Compound	Space group	Method	Result
HfPt5Ga2	I4/mmm, No. 139	DFT (r2SCAN)	ρ 17.48 g/cc; decomposition energy (negative if stable) 66 meV atom⁻¹; cohesive energy 5.92 eV atom⁻¹; D(E_F) 0.15 per eV per atom
YMg2SbN4	P2/c, No. 13	r2SCAN+rVV10	ρ 5.62 g/cc; decomposition energy (negative if stable) 44 meV atom⁻¹; cohesive energy 4.66 eV atom⁻¹